PBEsol predicts that an yttrium dopant on a gold site in L10 CuAu (on 1 of 16 sublattice sites) has a density of states within about 0.4 eV of the Fermi level of 0.315 states/eV per atom.
r2SCAN gives Sc substituting for La (next to 7 Ga) in La4RhGa3 [Pmm2] (1 in 16) a density of states within about 0.4 eV of the Fermi level of 0.858 states/eV per atom.
HSE06 predicts that a scandium dopant on a tantalum site (site 1 of 3) in NbTa4Hf3C8 [P2/m, no. 10] (on 1 of 8 sublattice sites) has a density of states within about 0.4 eV of the Fermi level of 0.202 states/eV per atom.
rVV10 gives a neutral O interstitial in Nb2W2S7Te [P3m1] (36-atom cell) a density of states within about 0.4 eV of the Fermi level of 0.403 states/eV per atom.
LAK gives Rh26Zr [Fm-3m, no. 225] a density of states within about 0.4 eV of the Fermi level of 1.261 states/eV per atom.
HSE06 gives a cobalt dopant on an aluminum site (site 3 of 3) in Al6Fe [Cmcm, no. 63] (on 1 of 24 sublattice sites) a density of states within about 0.4 eV of the Fermi level of 0.239 states/eV per atom.
AM05 predicts that Pd substituting for Ni (site 2 of 2) in Co7Ni2Cu [P3m1] (25% Pd) has a density of states within about 0.4 eV of the Fermi level of 0.964 states/eV per atom, a spin polarisation near the Fermi level of -62.00 %, a net spin moment of the cell of 25.36 μB and a largest spin moment on one atom of 1.716 μB.
HISS gives HfPdNiAl [P63mc] a density of states within about 0.4 eV of the Fermi level of 0.388 states/eV per atom.
SOGGA predicts that a platinum dopant on a nickel site (8-fold site) in CaCu5-type Ni5Yb (on 1 of 30 sublattice sites) (remark: 4f moments left out) has a density of states within about 0.4 eV of the Fermi level of 1.449 states/eV per atom, a spin polarisation near the Fermi level of -33.26 %, a net spin moment of the cell of 11.55 μB and a largest spin moment on one atom of 0.462 μB.
PBEsol gives the neutral platinum vacancy (next to 3 Ni and 9 Pt) in NiPt3 [P-6m2, no. 187] (calculated in a cell of 36 atoms) a density of states within about 0.4 eV of the Fermi level of 1.540 states/eV per atom, a spin polarisation near the Fermi level of -34.95 % and a largest spin moment on one atom of 0.921 μB.
r2SCAN gives Bi substituting for Sn (3-fold site) in Y3Co2Sn3 [P-1] (1 in 12) a density of states within about 0.4 eV of the Fermi level of 0.621 states/eV per atom.
r2SCAN gives ordered BaMg1.5Zn0.5 [R-3m, no. 166] a density of states within about 0.4 eV of the Fermi level of 0.884 states/eV per atom.
SOGGA predicts that In3Te4 [R-3m, no. 166] has a density of states within about 0.4 eV of the Fermi level of 0.268 states/eV per atom.
PBEsol predicts that NiIrTiSc [F-43m, no. 216] has a density of states within about 0.4 eV of the Fermi level of 0.883 states/eV per atom.
LDA predicts that SnSi2Ge3 [P2_1, no. 4] has a density of states within about 0.4 eV of the Fermi level of 0.090 states/eV per atom.
PBEsol predicts that BiHfSr2O6 [C2/m, no. 12] (remark: doubtful: the average over energy may be far from the value at the Fermi level itself, and can even change the other way) has a density of states within about 0.4 eV of the Fermi level of 0.209 states/eV per atom.